Simulation summary

According to DFT-r2SCAN, Ge₂PbC₃ (P3m1) (under uniaxial strain of -2.25% in the [0001] direction) has a volume of 14.2 Å³ per atom. According to DFT-PBEsol, L12 TiPd₃ has a mean Fermi velocity of 2.535 10⁵ m/s. At the DFT-PBEsol level, Cd₃ZnS₃Se (R3m) (under biaxial strain of +2.4% in the (101̄0) plane) shows a volume of 24.5 Å³ per atom. According to PBE+SOC, the rubidium lithium hydride RbLiH₂ (P4/mmm) has a volume of 20.3 Å³ per atom.